Computed values

formula; symmetry; system; theory; remark; result
gaseous Hf(NMe2)(OH)3; -; name: (dimethylamido)trihydroxohafnium; G0W0@ωB97X-D3(BJ)//ωB97X-D3(BJ); not checked against measurements; "ionisation energy of occupied level 7, counted from the highest, degenerate levels grouped 13.6 eV; ionisation energy of occupied level 8, counted from the highest, degenerate levels grouped 14.9 eV; ionisation energy of occupied level 9, counted from the highest, degenerate levels grouped 15.2 eV; ionisation energy of occupied level 10, counted from the highest, degenerate levels grouped 15.5 eV; ionisation energy of occupied level 11, counted from the highest, degenerate levels grouped 16.3 eV; ionisation energy of occupied level 12, counted from the highest, degenerate levels grouped 16.9 eV"
a shorted capacitor of tetragonal (P42/nmc) ZrO2 (100) between Rh(110) electrodes; -; 8 cation planes thick, clamped to the polar phase's lattice, pseudocubic indices, fourfold axis in the plane along the polar phase's long axis, fcc Rh strained to fit the film, abrupt single-domain model, planes counted from an interface, mean of both sides; r²SCAN+rVV10; not checked against measurements; "DOS at the Fermi level in cation layer 1 0.0755 per eV per cation; DOS at the Fermi level in cation layer 2 0.0036 per eV per cation; DOS at the Fermi level in cation layer 3 0.00030 per eV per cation; DOS at the Fermi level in cation layer 4 2.6e-05 per eV per cation"
zincblende GaP; #216; defect pair of a Si atom occupying a Ga lattice site and a missing Ga atom (SiGa–VGa), charge +1, spin 3/2, about Cs symmetry, nucleus: Si with 4 P at 2.26 to 2.29 Å, part of the defect, 5.97 Å from the atom with the most spin; DFT-HSE06; "the ground state is unsure; the isotropic part lacks core polarization"; "smallest-magnitude principal value of the ²⁹Si hyperfine tensor -0.38 MHz; middle principal silicon-29 HFC value by magnitude -0.68 MHz; largest-magnitude principal value of the ²⁹Si hyperfine tensor -1.90 MHz"
gaseous MnCp(CO)2(CNMe)⁻; -; doublet, anion of: dicarbonyl(cyclopentadienyl)(methyl isocyanide)manganese; ωB97X-D3(BJ); the ion is at best metastable; "minimum Mn–C distance between central atom and ligand 1.756 angstrom; longest Mn–C distance from the central atom to a ligand 2.235 angstrom; θ_min(C–Mn–C) 90 °; largest C–Mn–C bond angle 93 °; C-Mn-Cp angle (min.) 122 °; largest C–Mn–Cp(centroid) angle 126 °"
Al3Sc; #221; randomly distributed Zr_Sc substitutional defects, 5.8 per 100 lattice sites, or 23% of the Sc sites; r²SCAN on PBEsol geometries; -; g(EF), electronic density of states per atom at the Fermi level 0.28 states/(eV atom)
amorphous InGaO_x (In/Ga = 1/1); -; "O atom (neighbours Ga at 1.83 Å (which has 4 O), Ga at 1.94 Å (4 O), In at 2.08 Å (5 O); 2.47 Å from the defect) at interstitial H (charge -1; as H on metal; nearest metals Ga at 1.6 Å, In at 2.0 Å, Ga at 2.7 Å, In at 2.7 Å and Ga at 3.3 Å)"; r²SCAN ΔSCF; "not checked against measurements; a learned potential made the glass; usually not the lowest form at this charge; without the cell's charged background, about 0.2 eV higher per unit of positive charge"; EB(O 1s) − ⟨EB(O 1s, defect-free film)⟩ -0.08 eV
Nd/Al co-doped SrTiO3 perovskite (3 Nd replacing Sr and 3 Al replacing Ti per 8 f.u.); -; one quasi-random cell, stress-free; DFT-PBEsol; not checked against measurements; energy with respect to 0.625 SrTiO3 + 0.375 NdAlO3 in their perovskite phases 65.2 meV per formula unit
gas-phase dissociation AlMe2(iPr-amd) → AlMe(iPr-amd) + CH3; -; iPr-amd: N,N'-diisopropylacetamidinato; B2GP-PLYP-D3(BJ)//ωB97X-D3(BJ); not checked against measurements; dissociation energy at 0 K 3.62 eV
hydroxylated (0001) surface of α-Al2O3 with a bridging OH density of 15.3 nm⁻²; -; "Si atom (in Cl2Si; bonded to 2 Cl, and to 3 O of the surface) of the adsorbed product of the step O-H* + O-SiCl3* → (O)2SiCl2* + HCl (earlier: SiCl4 binds at O-H and loses Cl as HCl), coverage 0.73 per nm²"; HSE06 ΔSCF on r²SCAN+rVV10 geometries; "not checked against measurements; the product may have lower forms"; shift in Si 2p3/2 core ionisation energy relative to silicon attached to 4 Cl in SiCl4 gas -3.26 eV
amorphous GaZnO_x (Ga/Zn = 2/1); -; O atom (bonded to 2 Ga and 1 Zn at 1.84 to 2.04 Å), defect-free, quenched sample 5; LAK on r²SCAN geometries; "such values missed their lab check; a learned potential made the glass"; NQCC C_Q for ¹⁷O 4.59 MHz
amorphous Ga-Zn oxide (Ga:Zn = 5:1); -; "H atom (neighbours Ga at 1.53 Å (which has 3 O); nearest O at 2.64 and 2.75 Å) at an O vacancy holding two H (charge +2; as one H on metal and a hydroxyl; the missing O was bonded to 3 Ga; nearest metals Ga at 1.6 Å, Ga at 2.6 Å, Ga at 3.0 Å, Ga at 3.3 Å and Ga at 3.3 Å)"; DFT-r2SCAN; "such values missed their lab check, which had only other elements; a learned potential made the glass"; "²H NMR quadrupolar coupling parameter C_Q 0.083 MHz; electric-field-gradient (EFG) asymmetry η 0.05"
β-Si3N4; P63/m; C on N's site next to Si on N's site, charge +1, spin 1/2, on the N site with 3 Si at a mean 1.73 Å and the N site with 3 Si at a mean 1.73 Å, about C1 symmetry, nucleus: N with 3 Si at 1.70 to 1.76 Å, 2.81 Å from the atom with the most spin; DFT-HSE06; this charge is never the stable one; p-projected spin magnetization within the atom's PAW sphere 0.072 electrons
InAl3As4; #215; Zn interstitial defect (Zn_i), an ordered alloy; DD-RSH-CAM; "a lower state may be missing; this method missed its lab check"; "(0/2+) thermodynamic transition level above the valence band edge 1.46 eV; (0/2+) thermodynamic transition level below the conduction band edge 0.80 eV"
splitting of a free ZrF4(PH3) molecule into neutral ZrF3(PH3) and F fragments; -; -; CCSD(T)//ωB97X-D3(BJ); not checked against measurements; dissociation energy at 0 K 6.79 eV
reaction Hf(NH3)Cp2Cl2* → Hf(NH3)Cp2Cl* + Cl* on Hf/N-terminated HfN(100); -; -; harmonic transition-state theory on r²SCAN+rVV10//rev-vdW-DF2; "the same calculation in rev-vdW-DF2 missed its lab check on barriers; no saddle, as the path falls straight to the products"; "log₁₀ of the forward rate constant kf (s⁻¹) at 200 °C 8.5; log₁₀ of the forward rate constant kf (s⁻¹) at 300 °C 9.4; log₁₀ of the forward rate constant kf (s⁻¹) at 400 °C 9.9; log10 of the reverse rate constant in s⁻¹ at 300 °C, per site at unit coverages 4.4"
the reaction Ni(CH2CHCH2)2(g) + 6 O2(g) → Ni(s) + 6 CO2(g) + 5 H2(g); -; -; optB88-vdW//rev-vdW-DF2; this method missed its lab check, putting depositions too far uphill; "reaction energy (electronic) -24.65 eV; reaction Gibbs energy at 200 °C with all gaseous species at partial pressures of 1 bar -27.28 eV; reaction Gibbs energy at 300 °C with all gaseous species at partial pressures of 1 bar -27.69 eV; reaction Gibbs energy at 400 °C with all gaseous species at partial pressures of 1 bar -28.11 eV"
TMS-silylated amorphous SiO2 with 2.1 O-SiMe3 and 2.1 OH per nm²; -; Hf atom (bonded to 4 Cl, and to 2 O of the surface) of intact adsorbed HfCl4, coverage 0.69 per nm²; PBEsol ΔSCF on r²SCAN+rVV10 geometries; "its lab check passed, but had no case like this; one small patch, and a learned potential made the glass; the surface is metastable, as it has a lower form; its calibration, in a metal, may not carry over; less sure for a transition metal in a compound"; EB(Hf 4f7/2) (adsorbate-free surface E_vac = 0, calibrated to one experimental line) 21.70 eV
Si(111), with one H on each top Si atom, after 7.8 exchanges per nm² of H for F; -; one impact of a neutral 50 eV Ar atom, incident along the normal, aimed at a point 0.1 Å from the highest Si atom, on a line that passes 0.10 Å from F 1.6 Å above the top and 0.10 Å from Si at the top, slab at 0 K, depths below the host's highest atom, negative above it; r²SCAN molecular dynamics; one trajectory, not a mean; "E_kin,proj(t = 44.5 fs) 1.29 eV; E_kin,proj(t = 69.6 fs) 1.13 eV; E_kin,proj(t = 99.3 fs) 0.66 eV; E_kin,proj(t = 136.9 fs) 0.60 eV; E_kin,proj(t = 206.4 fs) 0.71 eV; E_kin,proj(t = 241 fs) 0.74 eV"
a-InGaZnO (In:Ga:Zn = 3:1:1); -; Zn atom (bonded to 5 O at 1.95 to 2.34 Å), defect-free, quenched sample 6; LAK on r²SCAN geometries; "such values missed their lab check; a learned potential made the glass"; C_Q (e²qQ/h) of ⁶⁷Zn 22.3 MHz
a-InGaZnO (In:Ga:Zn = 10:1:1); -; "In atom (bonded to 5 O; 3.66 Å from the defect) at an O vacancy (charge 0; the missing O was bonded to 3 In; nearest metals In at 2.1 Å, In at 2.2 Å, In at 2.8 Å, In at 3.6 Å and In at 3.6 Å)"; DFT-r2SCAN; "not checked against measurements; a learned potential made the glass; it may ionize in a larger cell; includes a lasting rearrangement of the glass; with the core hole its sign may differ"; "In 1s BE shift (initial state only) vs. mean In BE of the defect-free film 0.23 eV; defect-induced initial-state shift in the In 1s binding energy of the same atom 0.12 eV"
HfSiO4; I41/amd; P on Si's site next to Si on Hf's site, charge 0, spin 1/2, about C1 symmetry, nucleus: O with 1 Si at 1.62 Å and 1 Hf at 2.18 Å, 2.3 Å from the atom with the most spin; DFT-HSE06; -; "isotropic ¹⁷O HFCC -114 MHz; anisotropic part b of the ¹⁷O hyperfine interaction (A∥ = a_iso + 2b) -9.16 MHz; ¹⁷O nuclear quadrupole coupling e²Qq/h 3.36 MHz; EFG asymmetry (Vxx − Vyy)/Vzz 0.60; N↑ − N↓ in the atom's Voronoi cell 0.073 electrons; site-projected net spin of s character (PAW sphere) 0.013 electrons"
HfO2; -; Hf primary knock-on atom (PKA), monoclinic baddeleyite structure, axes a < b < c, β = 99°, bonded to 7 O, 192-atom cell at 0 K, kicked along [-1 0.71 -0.52], 22° from pointing at a bonded neighbour, on a line that passes 0.8 Å from the O atom 4.9 Å ahead; r²SCAN molecular dynamics; -; "maximum PKA displacement at a recoil energy of 11.9 eV 1.28 angstrom; maximum PKA displacement at a recoil energy of 17.2 eV 1.68 angstrom; maximum PKA displacement at a recoil energy of 20.6 eV 1.96 angstrom; maximum PKA displacement at a recoil energy of 24.8 eV 2.24 angstrom; maximum PKA displacement at a recoil energy of 29.7 eV 2.54 angstrom; maximum PKA displacement at a recoil energy of 32.6 eV 2.70 angstrom"
BAs (F-43m) with 6.25% of the B atoms replaced by Zn (2.3×10²¹ cm⁻³); -; neutral dopants on a regular lattice, r2SCAN cell of the dopant-free crystal, SOC off; TASK on r²SCAN geometries; the same calculation in HSE06 missed its lab check; calculated energy gap change due to doping, between the band edges of host character -0.227 eV
hydroxylated rutile SnO2(110), with 4.7 terminal OH and 4.7 bridging OH per nm²; -; "reaction O-SnMe3* + H2O → O-SnMe2(OH)* + CH4 (co-reactant's ligand exchange; following O-H* + SnMe4 → O-SnMe3* + CH4; the grafted Sn is bonded to one O of the surface), 1.29 nm² cell"; transition-state theory on ωB97M-V//r²SCAN+rVV10; "r2SCAN+rVV10 missed its lab check on barriers; other bonds change too; sensitive to the slab's thickness"; "log10 of the rate coefficient in s⁻¹ for crossing the barrier out of the adsorbed state at 300 °C -2.0; log10 of the rate coefficient in s⁻¹ for crossing the barrier out of the adsorbed state at 400 °C 0.0"
a-InGaZnO4 at a low density of 5.53 g/cm³; -; "Zn atom (neighbours O at 1.89, 2.00 and 2.00 Å; H at 1.66 Å; nearest metal Zn at 2.79 Å; 1.66 Å from the defect) at two interstitial H from a split H2 (charge 0; as one H on metal and a hydroxyl; the metals nearest to either H are Zn at 1.7 Å, Zn at 1.7 Å, Zn at 2.3 Å, Ga at 2.4 Å and Ga at 2.6 Å)"; HSE06 on r²SCAN geometries; "such values missed their lab check; a learned potential made the glass"; "C_Q (e²qQ/h) of ⁶⁷Zn -13.6 MHz; electric-field-gradient (EFG) asymmetry η 0.40"
Ni3Si; Pm-3m; Ir migration by the vacancy mechanism, on Ni's site, paired with a vacancy of Ni, rich limits set by the pure elements or spontaneous vacancies, ignoring other compounds; optB86b-vdW on r²SCAN geometries; "the same calculation in r2SCAN missed its lab check; diffusion in real samples may be far faster"; "Ea for diffusion, equilibrium cv, Ni-rich 2.62 eV; Ea for diffusion, equilibrium cv, Si-rich 2.02 eV"
beta-Ga2O3; #12; Hg atom occupying a Ga lattice site (HgGa), charge +1, spin 1, on the Ga site with 6 O at a mean 2.00 Å, about Cs symmetry, nucleus: Ga with 4 O at 1.82 to 1.86 Å, 3.39 Å from the atom with the most spin, mean of 2 alike; PBEsol on HSE06 geometries; the isotropic part lacks core polarization; "isotropic hyperfine parameter a(⁶⁹Ga) -13.7 MHz; axial hyperfine coupling constant b of ⁶⁹Ga (with A∥ = a + 2b) 0.98 MHz"
amorphous InZnO_x (In/Zn = 1/5); -; "O atom (bonded to 1 In and 3 Zn; 2.87 Å from the defect) at an O vacancy holding one H (charge +1; as H on metal; the missing O was bonded to 2 In and 1 Zn; nearest metals Zn at 2.0 Å, In at 2.1 Å, In at 2.5 Å, Zn at 2.8 Å and Zn at 3.2 Å)"; DFT-r2SCAN; "not checked against measurements; a learned potential made the glass; without the cell's charged background, about 0.2 eV higher per unit of positive charge; with the core hole its sign may differ"; "O 1s BE shift (initial state only) vs. mean O BE of the defect-free film 0.30 eV; defect-induced initial-state shift in the O 1s binding energy of the same atom 0.07 eV"
dissociation of Si3H8* into SiH3SiH2* and SiH3* on the Si-terminated NiSi2(111) slab precovered by PF3 at 1.7 per nm²; -; 1.15 nm² cell; harmonic transition-state theory on optB88-vdW//rev-vdW-DF2; "the same calculation in rev-vdW-DF2 missed its lab check on clean surfaces' barriers; only an estimate, as no saddle converged"; "log₁₀ of the forward rate constant kf (s⁻¹) at 200 °C 2.1; log₁₀ of the forward rate constant kf (s⁻¹) at 300 °C 3.8; log₁₀ of the forward rate constant kf (s⁻¹) at 400 °C 5.0"
ZrSi2; #63; Y atom occupying a Zr lattice site (YZr); optB86b-vdW on r²SCAN geometries; not checked against measurements; Y impurity formation energy, referenced to bulk Y and bulk Zr 0.38 eV
transition state of the gas-phase ligand exchange Mo((CH3)3CN)2Cl2 + Si2H6 → MoH((CH3)3CN)2Cl + SiH3SiH2Cl; -; singlet path; ωB97X-D3(BJ); -; "magnitude of the imaginary vibrational frequency 248 cm-1; r(Mo–Si) for the extra bond linking the two reactants 3.11 angstrom; order of the additional molybdenum-silicon bond between the two reacting species from Mayer analysis 0.19; Hirshfeld group charge Q of the atoms originating from the first reactant 0.06 e"
second transition state in the aqueous cleavage of the Si-P bond of SiH2(OH)-PH2 (a cluster model of phosphorus-doped silicon) by OH⁻ with N(CH3)4⁺; -; "3 further explicit waters, etchant at 1 mol/L, its parts already together, associative path; at this point: Si-P breaks"; B3LYP-D4/C-PCM; -; "distance between the central Si and the leaving P 3.096 angstrom; magnitude of the imaginary vibrational frequency 109 cm-1"